{"formula": "CF2/InAs(110), clean surface", "case": "0.64 intact molecules per nm²", "xc": "r²SCAN+rVV10", "remark": "a bond of the surface opens", "shortest bond from adsorbate C to surface In [Å]": 2.20, "shortest bond from adsorbate C to surface As [Å]": 2.04, "largest change in C-F bond length on adsorption [Å]": 0.096}